Calculated properties

Task: estimate the r2SCAN meta-GGA result for interstitial O near the Al₂O₃/GaN(0001) interface (3.2 Å into the GaN from interface 1, the Ga face, (0001), of GaN against Al2O3, bonded to 4 Ga at charge +2, bonded to 2 Ga + 1 N at charge 0) (remark: one site in one model; includes a wider rearrangement of the stack; the defect moves or rebonds away from this site; the same calculation in HSE06 missed its lab check).
Answer: thermodynamic charge-state transition energy (+2/0) from the valence band top of GaN 0.69 eV

Q: What does r2SCAN meta-GGA give for a substitutional Se on the site of a threefold N with three Ga neighbours, near an interface of Si₃N₄ on polar GaN (1.1 Å into the GaN from interface 2, the N face, (000-1), of GaN against Si3N4) (remark: one site in one model; a metastable level in HSE06; the carrier is trapped on other atoms nearby; the same calculation in HSE06 missed its lab check)?
A: The thermodynamic charge-state transition energy (+1/0) from the valence band top of GaN is 0.76 eV.

Task: estimate the HSE06 hybrid DFT result for an N vacancy with added F near the interface of SiO2 on the polar faces of GaN (5.9 Å into the GaN from interface 2, the N face, (000-1), of GaN against SiO2) (remark: one site in one model; a metastable level; this method missed its lab check).
Answer: thermodynamic charge-state transition energy (+2/+1) from the valence band top of GaN 2.94 eV and thermodynamic charge-state transition energy (+1/0) from the valence band top of GaN 2.45 eV